[DFT (r2SCAN)] ordered Hg0.8Zn0.2Se0.8Te0.2 (space group Imm2): ΔH_f = -0.3 eV per atom
[PET-OMAD-S (machine-learned potential)] NbMoRuIr5 (space group Pmm2): ΔH_f = -0.4 eV per atom
[r²SCAN+D3(BJ)] C3Te8 (space group P-1): ΔH_f = 0.5 eV per atom
[SevenNet-0 (machine-learned potential)] Zn3Hg3Se4Te2 (space group P3m1): ΔH_f = -0.4 eV per atom